According to r²SCAN+rVV10, Fm-3m PtIn2(111) on Cmcm TiSi2(021) has a work of separation W_sep of 1.79 J m⁻², a smallest cross-interface atomic separation of 2.45 angstrom and a work function of the film minus that of the substrate of -0.697 eV.
According to r²SCAN+rVV10, Pnnm NiSb2(010) on Cmc21 Bi2GeO5(100) (remark: this method failed a lab check: work of separation) has a work of separation W_sep of 0.670 J m⁻².
According to r²SCAN+rVV10, a Mo3Ga(100) (Pm-3n)/AlF3(01-12) (R-3c) junction (remark: this method failed a lab check: work of separation) has a work of separation W_sep of 0.867 J m⁻².
At the r²SCAN+rVV10 level, a Mo2GaC(0001) (P63/mmc)/Si(100) (Fd-3m) junction shows a smallest cross-interface atomic separation of 2.48 angstrom and an interfacial dipole shift of 0.116 eV.
According to r²SCAN, BaMg5Sb4 in P-3m1, #164 has a computed electronic band gap of 0.74 eV.
According to r²SCAN+rVV10, Cmc21 WP2(010) on F-43m GaSb(100) (remark: this method failed a lab check: work of separation) has a work of separation W_sep of 0.911 J m⁻².
At the r²SCAN+rVV10 level, a TaN(10-10) (P-62m)/RbAu(110) (Pm-3m) junction shows a smallest cross-interface atomic separation of 2.68 angstrom.
According to r²SCAN+rVV10, an In2Se3-oct/BiBrTe heterobilayer has a binding energy between the layers of 12.6 meV/Å^2, a d_int of 3.58 angstrom and a dipole-induced potential step at the interface of 0.191 eV.
According to r²SCAN+rVV10 with HSE06 band edges, LaNbO4(110) (C2/c) grown on CdS(11-20) (P63mc) has a valence band offset Ev(film) − Ev(substrate) of -0.360 eV and a conduction band offset Ec(film) − Ec(substrate) of 2.71 eV.
According to r²SCAN+rVV10 with HSE06 band edges, CaF2(110) (Fm-3m) grown on GdScO3(100) (Pnma) (remark: 4f levels left out) has a valence band offset Ev(film) − Ev(substrate) of -3.24 eV and a conduction band offset Ec(film) − Ec(substrate) of -0.0285 eV.
At the r²SCAN+rVV10 with HSE06 band edges level, Os(0001) bonded to LaOCl(001) shows an electron Schottky barrier of 1.91 eV.
According to r²SCAN+rVV10, a Li(110) (Im-3m)/NdCd(110) (Pm-3m) junction, lattice match 3 has a work of separation W_sep of 1.25 J m⁻², a smallest cross-interface atomic separation of 2.84 angstrom and a work function of the film minus that of the substrate of -0.327 eV.
According to r²SCAN+rVV10, an AuSn4(110) (Ccce)/AuBr(001) (P42/ncm) junction, lattice match 2 has a smallest cross-interface atomic separation of 3.40 angstrom and an interfacial dipole shift of -0.0432 eV.
According to r²SCAN+rVV10 with HSE06 band edges, SiB3(110) (Imma) grown on Ge(110) (Fd-3m) has a valence band offset Ev(film) − Ev(substrate) of -1.09 eV and a conduction band offset Ec(film) − Ec(substrate) of 0.424 eV.
At the r²SCAN level, Pt3Sb/a-ZrO2 (remark: a learned potential made the glass) shows a vacuum work function of the electrode cleaved from the insulator of 4.71 eV and a W_sep (unrelaxed) of 0.547 J m⁻².
At the r²SCAN+rVV10 level, W(110) bonded to polar orthorhombic hafnia-type ZrO2(100) (remark: this method failed a lab check: a work of adhesion's change between two substrates) shows a work of separation W_sep of 2.20 J m⁻², an interfacial work of adhesion (bounded above by 2γ of the metal) of 2.20 J m⁻² and a Young–Dupré contact angle of 116 deg.
According to r²SCAN+rVV10, a Ca2Si(011) (Pnma)/TiPtGe(110) (F-43m) junction has a work of separation W_sep of 2.23 J m⁻², a smallest cross-interface atomic separation of 2.52 angstrom and an interfacial dipole shift of -2.01 eV.
According to r²SCAN+rVV10, a ZrS(001) (P4/nmm)/Ni2B(211) (I4/mcm) junction has a work of separation W_sep of 1.98 J m⁻², a smallest cross-interface atomic separation of 2.18 angstrom and a work function of the film minus that of the substrate of -1.94 eV.
According to r²SCAN+rVV10, a WC(11-20) (P-6m2)/AlGa3N4(010) (Cm) [wurtzite (11-20)] junction (remark: this method failed a lab check: work of separation) has a work of separation W_sep of 2.83 J m⁻².
At the r²SCAN+rVV10 level, a LaSn3(111) (Pm-3m)/Mg2Ge(111) (Fm-3m) junction (remark: this method failed a lab check: work of separation) shows a work of separation W_sep of 0.852 J m⁻².
At the r²SCAN+rVV10 level, a W2C(101) (Pbcn)/PbS(111) (Fm-3m) junction shows a smallest cross-interface atomic separation of 2.33 angstrom and an interfacial dipole shift of 0.998 eV.
According to HSE06 with r²SCAN's spin-orbit shift, a MoSi2N4/MoSTe heterobilayer has a computed Eg(bottom layer) of 1.49 eV and a computed Eg(top layer) of 2.40 eV.
According to r²SCAN+rVV10, a Sb2S3(100) (Pnma)/Mg2Si(111) (Fm-3m) junction has a work of separation W_sep of 0.506 J m⁻², a smallest cross-interface atomic separation of 2.48 angstrom and an interfacial dipole shift of 0.942 eV.
According to r²SCAN+rVV10 with HSE06 band edges, the NbN(100) (Fm-3m)/K2HgO2(001) (I4/mmm) interface (remark: this method failed a lab check: a barrier's change between two metals on one substrate) has an electron Schottky barrier of 1.64 eV and a hole Schottky barrier of 1.64 eV.